Calculated properties

| formula | space group | case | functional | work function φ [eV] | measured |
|---|---|---|---|---|---|
| Hf3TaRu4 | #123 | (104) face | DFT-r2SCAN | 4.48 | - |
| Nb8Rh | #148 | (01-12) face | DFT-r2SCAN | 3.90 | - |
| La2Au | #62 | (013) face | DFT-r2SCAN | 2.91 | - |
| HfPt8 | I4/mmm | (211) surface | DFT-r2SCAN | 5.02 | - |
| Sc6Mg2C | #225 | (331) face | DFT-r2SCAN | 3.52 | - |
| AgRuTe4 | #10 | (101) face | DFT-r2SCAN | 4.79 | - |
| Sc6O | #162 | (11-21) face | DFT-PBEsol | 3.44 | - |
| ZrPd6Zn | #123 | (101) face | DFT-r2SCAN | 4.56 | - |
| Zr3Si | #86 | (100) face | DFT-PBEsol | 3.58 | - |
| NbRu2Be | #225 | (211) face | DFT-r2SCAN | 4.21 | - |
| FeRh6Al3 | #11 | (001) face | DFT-r2SCAN | 4.48 | - |
| CrSi15N32 | #148 | (0001) face | DFT-r2SCAN | 7.03 | - |
| Y6GeS4 | Cmcm | (130) surface | r2SCAN+rVV10 | 2.92 | - |
| Sr2N | R-3m | (0001) surface | r2SCAN+rVV10 | 3.39 | - |
| Hf2Te3 | #148 | (10-11) face | DFT-r2SCAN | 4.11 | - |
| YCu | #221 | (110) face | DFT-r2SCAN | 3.26 | - |
| Sr2Pd2Sb | C2/c | (11-1) surface | r2SCAN+rVV10 | 3.06 | - |
| CaTi2N3 | #164 | (10-11) face | DFT-r2SCAN | 1.44 | - |
| Fe3Ni4Ga | I4/mmm | (112) surface | DFT-r2SCAN | 4.43 | - |
| YMg2Au3 | #164 | (10-14) face | DFT-r2SCAN | 3.67 | - |
| BaAu2Bi2 | #11 | (11-1) face | r2SCAN+rVV10 | 3.68 | - |
| Co5Ni4 | #139 | (211) face | DFT-r2SCAN | 4.46 | - |
| hcp Hf | P63/mmc | (10-13) surface | DFT-r2SCAN | 3.48 | Hf (P63/mmc): work function = 3.65 eV |
| HfTiInN | #164 | (10-13) face | DFT-r2SCAN | 4.01 | - |
| Pt4Cu3Sb | #139 | (114) face | DFT-r2SCAN | 5.00 | - |
| Cr2Rh3 | #139 | (001) face | DFT-r2SCAN | 4.57 | - |
| Co5Al6 | #71 | (011) face | DFT-r2SCAN | 3.95 | - |
| La3N2 | C2/m | (10-1) surface | r2SCAN+rVV10 | 2.64 | - |
| Sc2Pt | #62 | (112) face | DFT-r2SCAN | 3.53 | - |
| Ni3B (trinickel boride) | #62 | (201) face, without spin polarization | r2SCAN+rVV10 | 5.12 | - |
| HfPtZn | #62 | (102) face | DFT-r2SCAN | 3.81 | - |
| AuSn3Se2 | #164 | (01-11) face | r2SCAN+rVV10 | 4.32 | - |